DFT results

Compound, Symmetry, System, Method, Remark, Result
AsCuO₂, No. 5, -, r2SCAN shifted to the HSE06 gap, -, "n (E ∥ b, λ = 589 nm) 2.05; refractive index n in the crystallographic c direction at λ = 589 nm 2.19; refractive index at 589 nm normal to the bc plane 2.31"
Ge₃Pt₆Sr₂, No. 189, -, r²SCAN, -, "ωp 3.30 eV; rms band velocity at the Fermi level 4.35 ×10⁵ m/s; interconnect figure of merit ρλ 21.2 ×10⁻¹⁶ Ω m²; plasma frequency along the direction where it is lowest 2.99 eV; ωp,max 3.84 eV; ρ0λ along the best axis 15.6 ×10⁻¹⁶ Ω m²"
RhGa2Al, Cmcm, -, r²SCAN, -, reflectance trough wavelength 670 nm; R at the reflectance dip 49 %
Eu3Ga8, Immm, -, r²SCAN, -, Ga 4p PDOS per atom integrated over occupied states 2.1; normalized first moment of the occupied Ga 4p projected density of states about EF -2.93 eV
B₂Gd₃Ni₇, No. 194, -, r²SCAN, "metallic, and in good metals electrons carry most of the heat", K/μ 2.04; longitudinal wave speed cL 5.00 km s⁻¹; sound velocity vT (shear mode) 2.72 km s⁻¹; vm 3.04 km s⁻¹; TD 382 K; minimum lattice thermal conductivity 1.0 W/(m K)
Al₂MgMnRh₄, No. 123, -, r2SCAN with spin–orbit coupling, -, magnetocrystalline anisotropy K 0.27 MJ/m³; magnetocrystalline anisotropy (MCA) 0.19 meV per magnetic atom
MnRhIrPt, Pmmm, 193Ir Mössbauer spectrum, r²SCAN, -, Ir isomer shift δ (vs. Ir metal) 0.27 mm/s
orthorhombic Gd₂O₅Ti, -, -, r²SCAN, -, spontaneous magnetization 0.38 T
BrCl₃K, No. 1, -, r2SCAN+rVV10, -, electron band mass 1.40 m_0
BaCa₂F, No. 227, -, r2SCAN+rVV10, -, average net Bader charge per Ba atom 0.81 e; average net Bader charge per Ca atom 0.10 e; average net Bader charge per F atom -1.00 e
ZnRh3O6, Cmmm, -, r²SCAN, -, ρ × λ (worst axis) 44.4 ×10⁻¹⁶ Ω m²; degree of transport spin polarisation -7 %
Cr2MnRu, Pmmm, -, r²SCAN, -, ρ × λ (worst axis) 16.7 ×10⁻¹⁶ Ω m²; degree of transport spin polarisation 45 %
I₃S₂₄Sb, No. 160, -, r2SCAN+rVV10, -, energy spacing of the two uppermost valence bands 0.00 eV
Au₂Sn₂Sr, No. 11, -, r²SCAN, -, compression modulus 69 GPa
La4Pd3Au5, Pm, -, r²SCAN, "metallic, and in good metals electrons carry most of the heat", K/μ 4.14; longitudinal wave speed cL 3.15 km s⁻¹; sound velocity vT (shear mode) 1.35 km s⁻¹; vm 1.52 km s⁻¹; TD 160 K; minimum lattice thermal conductivity 0.40 W/(m K)
AcBiCr₂O₆, No. 146, -, r2SCAN+U, -, ΔE_hull 12 meV per atom; mass density 8.69 g/cm^3; formation energy with SOC -2.474 eV/atom
Hf₂Pd₉Te, No. 123, -, r²SCAN, -, Hf 5d partial density of states at the Fermi level per eV per Hf atom 0.34; Pd 4d partial density of states at the Fermi level per eV per Pd atom 0.30; Te 5s partial density of states at the Fermi level per eV per Te atom 0.027; Te 5p partial density of states at the Fermi level per eV per Te atom 1.44
CdF₆TlV, No. 74, -, r2SCAN+U, -, computed band gap 1.9 eV
Al₂InRh₃, No. 123, -, r²SCAN, -, intensity reflection coefficient at 450 nm 46 %; intensity reflection coefficient at 550 nm 50 %; intensity reflection coefficient at 633 nm 51 %; intensity reflection coefficient at 650 nm 51 %
HfO₇Si₂Sr, No. 5, -, r²SCAN, -, average volume of strontium atoms by Bader partitioning 16.4 Å3; average volume of hafnium atoms by Bader partitioning 10.2 Å3; average volume of silicon atoms by Bader partitioning 2.8 Å3; average volume of oxygen atoms by Bader partitioning 15.5 Å3
Al₃Ge₂NiZr₃, No. 189, -, r²SCAN, -, Ge 4s PDOS per atom integrated over occupied states 1.2; normalized first moment of the occupied Ge 4s projected density of states about EF -9.59 eV; Ge 4p PDOS per atom integrated over occupied states 3.0; normalized first moment of the occupied Ge 4p projected density of states about EF -3.54 eV
Cs3Rb3CdI8, R-3m, -, r2SCAN+rVV10, -, average net Bader charge per Cs atom 0.82 e; average net Bader charge per Rb atom 0.83 e; average net Bader charge per Cd atom 0.94 e; average net Bader charge per I atom -0.74 e
NiO₄Te, No. 10, -, r2SCAN+U+rVV10, -, compression modulus 72 GPa
C₃Sn₃Ta₄Zr₂, No. 15, -, r²SCAN, -, DOS(EF) (with SOC) 0.53 per eV per atom